* SnCl4 (P2/c): HSE06@PBE calculated bandgap energy 3.76 eV
* hexagonal Na3P (P6_3/mmc): PBEsol calculated bandgap energy 0.44 eV
* ZrWSn2Se4S4 (P2), 2 + 2 superlattice: PBEsol calculated bandgap energy 0.00 eV
* PtSSe, 2D sheet, two layers, turned 180°, S over Pt: PBE+D3(BJ) calculated bandgap energy 0.67 eV
* wurtzite InSb (P6_3mc): SCAN calculated bandgap energy 0.00 eV; vs expt.: InSb (cubic, F-43m): band gap = 0.18 eV (300 K)
* NbSSe, sheet, two layers, turned 180°, Se over S: PBE+D3(BJ) calculated bandgap energy 0.00 eV
* ordered CaTe0.5Se0.5 (P4/mmm), 1 + 1 superlattice: HSE06@PBE calculated bandgap energy 2.60 eV
* Mg4S2SeTe (Pm): HSE06@PBE calculated bandgap energy 2.73 eV
* Mg2Zn2SSe2Te (Fmm2), 1 + 1 superlattice: LDA calculated bandgap energy 1.45 eV
* PdBr2 (C2/c): B3LYP calculated bandgap energy 2.00 eV
* Hf2GeSiS2 (P-4m2): LDA calculated bandgap energy 0.00 eV
* HfGeSi2O8 (Imm2), 1 + 1 superlattice: WC calculated bandgap energy 2.77 eV